formula & system & theory & remark & (0/-2) charge transition level above the VBM of amorphous Al2O3 [eV] \\
\hline
an O vacancy near the interface of amorphous Al2O3 on amorphous SiO2 & 1.2 Å into the amorphous Al2O3 from interface 1 & HISS & one site in one model; the glass itself may hold the carrier; the defect moves or rebonds away from this site; the same calculation in HSE06 missed its lab check & 5.97 \\